PBEsol run on Ta-W-Mo compound TaW5Mo6 (space group No. 71), (001)-oriented surface, 20.1 Å thick film finished: work function = 4.72 eV